DFT results

Q: What does SCAN give for orthorhombic NbW (Cmme)?
A: The V/N is 16.7 A^3/atom.